Computed values

Crystal	Space group	Theory	Result
K$_{2}$Zn$_{3}$O$_{4}$	C2/c	r2SCAN	average atomic basin volume of potassium from Bader analysis 18.8 Å3; average atomic basin volume of zinc from Bader analysis 10.9 Å3; average atomic basin volume of oxygen from Bader analysis 15.0 Å3
C$_{13}$H$_{11}$NO$_{5}$S	P$\bar{1}$	r2SCAN+rVV10	average atomic basin volume of carbon from Bader analysis 8.9 Å3; average atomic basin volume of hydrogen from Bader analysis 6.0 Å3; average atomic basin volume of oxygen from Bader analysis 17.6 Å3; average atomic basin volume of nitrogen from Bader analysis 9.5 Å3; average atomic basin volume of sulfur from Bader analysis 24.9 Å3
Ba$_{2}$Ag$_{3}$AuZn$_{4}$	P$\bar{4}$m2	r2SCAN	average atomic basin volume of barium from Bader analysis 26.8 Å3; average atomic basin volume of silver from Bader analysis 25.3 Å3; average atomic basin volume of gold from Bader analysis 27.2 Å3; average atomic basin volume of zinc from Bader analysis 18.6 Å3
YB	Pnma	r2SCAN	average atomic basin volume of yttrium from Bader analysis 20.1 Å3; average atomic basin volume of boron from Bader analysis 16.6 Å3
Na2TlAgCl6	R3	r2SCAN+rVV10	average atomic basin volume of sodium from Bader analysis 9.2 Å3; average atomic basin volume of thallium from Bader analysis 18.1 Å3; average atomic basin volume of silver from Bader analysis 19.1 Å3; average atomic basin volume of chlorine from Bader analysis 31.3 Å3
SrMn$_{2}$Si$_{2}$	I4/mmm	r2SCAN	average atomic basin volume of strontium from Bader analysis 17.7 Å3; average atomic basin volume of manganese from Bader analysis 15.0 Å3; average atomic basin volume of silicon from Bader analysis 23.7 Å3
ScZrCu$_{2}$	P4/mmm	r2SCAN	average atomic basin volume of scandium from Bader analysis 11.5 Å3; average atomic basin volume of zirconium from Bader analysis 16.0 Å3; average atomic basin volume of copper from Bader analysis 20.5 Å3
Tl$_{2}$PaCl$_{6}$	P2$_{1}$/c	r2SCAN+rVV10	average atomic basin volume of thallium from Bader analysis 31.4 Å3; average atomic basin volume of protactinium from Bader analysis 19.1 Å3; average atomic basin volume of chlorine from Bader analysis 31.7 Å3